formula  space group  system  functional  remark  result  lab value
monoclinic gallium oxide(100) surface  -  12.1 Å film  PBE  -  calculated band gap 2.04 eV  bulk Ga2O3 (β, C2/m): optical gap 4.7 eV (single crystal, (100) face, UV transmission)
Pt2GeSi  -  (100) film, about 8 Å thick ({110} on the underlying tetragonal axes), with Ta for the outermost Ge  r2SCAN  -  near-Fermi-level density of states (DOS, window half-width ≈ 0.2 eV) 0.358 states/eV per atom  -
PbFCl-type SrFI  -  2D sheet, 2 layers  PBE+D3(BJ)  -  VBM depth below vacuum 6.69 eV  -
La₂O₃ (lanthanum oxide)  #12  Cl_O (4-fold site), under -2.4% of biaxial strain in the (10-10) plane, 1 in 24  r2SCAN  doubtful: it includes the strain energy of another functional's geometry  energy of substitution 4.49 eV  -